Simulation summary

Ni1 Ta1 (#62) was studied in HSE06 hybrid DFT, where its V/N equals 14.3 A^3/atom.
Within DFT (PBEsol), C1 Fe3 Li1 (#221) is found to have a V/N of 10.4 A^3/atom.
Be2 Cd2 S1 Se4 Zn1 (#9) (P1 order with 58% unlike pairs) was studied in PET-MAD-S 1.6 (machine-learned potential), where its polycrystalline shear wave velocity equals 2.437 km s⁻¹ and its Debye temperature from elastic constants equals 289.6 K.
Within MACE-MPA-0+D3(BJ) (machine-learned potential), Bi1 Nb1 O4 (#36) is found to have a minimum optical phonon frequency ω_min at the Γ point (imaginary modes negative) of -84.40 cm-1.
Hf5 N2 Zr1 (#5) was studied in SevenNet-0 (machine-learned potential), where its minimum optical phonon frequency ω_min at the Γ point (imaginary modes negative) equals 67.69 cm-1.
Within mBEEF, Fe3Sn2 (R-3m) (at 6 GPa) is found to have a DOS within ~0.2 eV of EF of 0.419 states/eV per atom, a spin polarization P close to the Fermi level of 0.83 % and a largest local magnetic moment (spin contribution) of 2.316 μ_B. Measurements on Fe3Sn2 (rhombohedral, R-3m) at ambient pressure find an ordered moment of 2.02 μB (for Fe, 4.2 K).
N (P-1) was studied in r²SCAN+D3(BJ), where its electron effective mass equals 1.35 mₑ.
Al6 Pt5 (#71) was studied in HSE06 hybrid DFT, where its DOS within ~0.4 eV of EF equals 0.261 states/eV per atom.